| crystal | space group | theory | Fermi energy range ΔE_F between the two doping limits [eV] |
|---|---|---|---|
| ordered AlSb0.125P0.875 | No. 216 | derived from HSE06, and from the study of doping limits (r²SCAN, against HSE06's band edges) | 2.90 |
| RhTaO4 | No. 109 | derived from HSE06, and from the study of doping limits (r²SCAN, against HSE06's band edges) | 0.95 |
| CdSnSbAs | Cc | derived from HSE06, and from the study of doping limits (r²SCAN+rVV10, against HSE06's band edges) | 0.88 |
| CdZnGe2As4 | No. 82 | derived from HSE06, and from the study of doping limits (r²SCAN+rVV10, against HSE06's band edges) | 1.05 |
| BaZn2O3 | No. 71 | derived from HSE06, and from the study of doping limits (r²SCAN, against HSE06's band edges) | 2.21 |
| ordered CdSe0.8S0.2 | No. 156 | derived from HSE06, and from the study of doping limits (r²SCAN+rVV10, against HSE06's band edges) | 2.59 |
| Cd5Te4S | R3m | derived from HSE06, and from the study of doping limits (r²SCAN, against HSE06's band edges) | 1.93 |
| BaSn3O4 | No. 190 | derived from HSE06, and from the study of doping limits (r²SCAN, against HSE06's band edges) | 1.83 |
| Cu2SiSe3 | Cc | derived from HSE06, and from the study of doping limits (r²SCAN+rVV10, against HSE06's band edges) | 1.17 |
| Mg2ZnP2 | P3m1 | derived from HSE06, and from the study of doping limits (r²SCAN, against HSE06's band edges) | 1.33 |
| CsYZnTe3 | No. 63 | derived from HSE06, and from the study of doping limits (r²SCAN+rVV10, against HSE06's band edges) | 2.18 |
| ordered ZnSe0.875S0.125 | No. 216 | derived from HSE06, and from the study of doping limits (r²SCAN, against HSE06's band edges) | 3.05 |
| CaHfN2 | No. 166 | derived from HSE06, and from the study of doping limits (r²SCAN, against HSE06's band edges) | 2.37 |
| CuPtPS2 | No. 36 | derived from HSE06, and from the study of doping limits (r²SCAN, against HSE06's band edges) | 2.48 |
| Sb2Se2S | No. 62 | derived from HSE06, and from the study of doping limits (r²SCAN+rVV10, against HSE06's band edges) | 1.04 |
| NaScGe2O6 | No. 15 | derived from HSE06, and from the study of doping limits (r²SCAN, against HSE06's band edges) | 3.12 |